{"compound": "Sc2TiSiO7", "space_group": "Cm", "system": "neutral Sc vacancy, 33-atom cell", "method": "PBEsol", "average displacement of first-nearest-neighbor atoms away from the defect site [angstrom]": 0.245, "maximum change in position of a host atom [angstrom]": 0.533}